DFT results

With B3LYP-D4/C-PCM with 12 explicit outer waters, we obtain for aqueous [Sc(C5H7O2)(H2O)5]²⁺ (capped trigonal prismatic, singlet, ligand bound by 2 carbonyl O; ligand, in any protonation state: acetylacetonate) a mean bond length from Sc to the ligand's carbonyl O of 2.134 Å, a mean Sc–O(water) bond distance of 2.218 Å, a count of donated hydrogen bonds to outer-sphere water of 9 and a hydrogen-bond number NHB (donor: outer waters, acceptor: solute) of 3.